{"formula": "HCOOH/GaAs(110), clean surface", "case": "non-dissociative adsorption, θ = 0.74 nm⁻²", "xc": "ωB97M-V//r²SCAN+rVV10", "remark": "the same calculation in r2SCAN+rVV10 missed its lab check", "adsorption energy, defined as E(adsorbate/surface) − E(surface) − E(free adsorbate) [eV]": -0.91}
{"formula": "HBr on H-terminated Ge(110), all top-layer Ge dangling bonds capped by H", "case": "non-dissociative adsorption, θ = 0.74 nm⁻²", "xc": "ωB97M-V//r²SCAN+rVV10", "remark": "not checked against measurements", "adsorption energy, defined as E(adsorbate/surface) − E(surface) − E(free adsorbate) [eV]": -0.14}
{"formula": "I_ad on Cp/Ir(111) with a Cp surface density of 1.9 nm⁻²", "case": "A = 1.61 nm²", "xc": "optB88-vdW//rev-vdW-DF2", "remark": "the same calculation in rev-vdW-DF2 missed its lab check on clean surfaces; the layer has a lower arrangement that the search missed", "energy of adsorption (negative = exothermic) [eV]": -2.84}
{"formula": "Al(CH3)2Cl on Al-terminated NiAl(100)", "xc": "optB88-vdW//rev-vdW-DF2", "remark": "the same calculation in rev-vdW-DF2 missed its lab check", "energy of adsorption (negative = exothermic) [eV]": -2.01, "energy of formation from Al(s), CH4(g), HCl(g) and H2(g) [eV]": -2.08}
{"formula": "Ru(EtCp)2 adsorbed on fluorinated bixbyite Y2O3(111), with 3.1 bridging F per nm²", "case": "non-dissociative adsorption, θ = 0.52 nm⁻²", "xc": "ωB97M-V//r²SCAN+rVV10", "remark": "not checked against measurements", "adsorption energy, defined as E(adsorbate/surface) − E(surface) − E(free adsorbate) [eV]": -1.37}
{"formula": "CH3 adsorbed on Mo(110) precovered with 1.1 PhMe per nm²", "case": "A = 1.75 nm²", "xc": "optB88-vdW//rev-vdW-DF2", "remark": "the same calculation in rev-vdW-DF2 missed its lab check on clean surfaces", "energy of adsorption (negative = exothermic) [eV]": -2.55}
{"formula": "EtOH adsorbed on GaN(10-10), with one F on each top Ga and one H on each top N", "case": "non-dissociative adsorption, θ = 1.01 nm⁻²", "xc": "rev-vdW-DF2//r²SCAN+rVV10", "remark": "not checked against measurements", "adsorption energy, defined as E(adsorbate/surface) − E(surface) − E(free adsorbate) [eV]": -0.80}
{"formula": "SiCl4 adsorbed on Ni-terminated δ-Ni2Si(100) (axes b < a < c) precovered with 2.9 PF3 per nm²", "case": "1.05 nm² cell", "xc": "r²SCAN+rVV10//rev-vdW-DF2", "remark": "the same calculation in rev-vdW-DF2 missed its lab check on clean surfaces", "energy of adsorption (negative = exothermic) [eV]": -0.77, "change in adsorption energy relative to the clean surface (positive = weaker binding) [eV]": 0.38}
{"formula": "CO on α-cristobalite SiO2(101) with 4.9 Si-H/nm²", "case": "non-dissociative adsorption, θ = 0.61 nm⁻²", "xc": "rev-vdW-DF2//r²SCAN+rVV10", "remark": "not checked against measurements", "adsorption energy, defined as E(adsorbate/surface) − E(surface) − E(free adsorbate) [eV]": -0.11}
{"formula": "Ru(Me-amd)2(CO)2 adsorbed on Ru(0001) precovered with 5.7 CO per nm²", "case": "1.59 nm² cell, Me-amd: N,N'-dimethylacetamidinate", "xc": "r²SCAN+rVV10//rev-vdW-DF2", "remark": "the same calculation in rev-vdW-DF2 missed its lab check on clean surfaces", "energy of adsorption (negative = exothermic) [eV]": -5.27, "change in adsorption energy relative to the clean surface (positive = weaker binding) [eV]": 0.26}
{"formula": "SiH3CH3 adsorbate on RhSi(011) in the MnP structure type (axis setting b < a < c), Si-terminated and precovered with 8.8 Cl atoms per nm²", "case": "A = 1.58 nm²", "xc": "RPBE//rev-vdW-DF2", "remark": "the same calculation in rev-vdW-DF2 missed its lab check on clean surfaces; a pose with a barely broken bond is lower; an adsorbed state may be short-lived", "energy of adsorption (negative = exothermic) [eV]": 0.14}
{"formula": "octafluorocyclobutane adsorbed on amorphous HfO2 with 6.7 F per nm²", "case": "coverage 0.84 per nm², intact", "xc": "r²SCAN+rVV10", "remark": "not checked against measurements; one small patch, and a learned potential made the glass; the surface is metastable, as it has a lower form", "adsorption energy, defined as E(adsorbate/surface) − E(surface) − E(free adsorbate) [eV]": -0.72}
{"formula": "adsorbed Si3H8 on Si-terminated TaSi2(10-12) carrying 15.7 pre-adsorbed F per nm²", "case": "A = 1.53 nm²", "xc": "RPBE//rev-vdW-DF2", "remark": "the same calculation in rev-vdW-DF2 missed its lab check on clean surfaces; the surface itself rearranges; the layer rearranges into a lower form than its reference; an adsorbed state may be short-lived; it may split as it lands; the layer has a lower arrangement that the search missed; the search may have missed a lower arrangement of the layer; may include a further rebuilding of the surface", "energy of adsorption (negative = exothermic) [eV]": 0.53}
{"formula": "Ti(C6H6)2 adsorbed on Si-terminated C54-TiSi2(111) precovered with 7.7 CH3 per nm²", "case": "1.82 nm² cell", "xc": "RPBE//rev-vdW-DF2", "remark": "the same calculation in rev-vdW-DF2 missed its lab check on clean surfaces; the surface itself rearranges", "energy of adsorption (negative = exothermic) [eV]": 0.55}
{"formula": "RhCl(CO)2 on Rh(100)", "xc": "optB88-vdW//rev-vdW-DF2", "remark": "the same calculation in rev-vdW-DF2 missed its lab check; some starts fell apart, so it may be short-lived", "energy of adsorption (negative = exothermic) [eV]": -3.98, "formation energy relative to Rh(s), CH4(g), H2O(g), HCl(g) and H2(g) [eV]": 0.81}
{"formula": "NH2 on the unhydroxylated, clean rutile SnO2(110) slab", "case": "non-dissociative adsorption, θ = 0.78 nm⁻²", "xc": "RPBE-D3//r²SCAN+rVV10", "remark": "not checked against measurements; depends on the slab's thickness", "adsorption energy, defined as E(adsorbate/surface) − E(surface) − E(free adsorbate) [eV]": -1.31}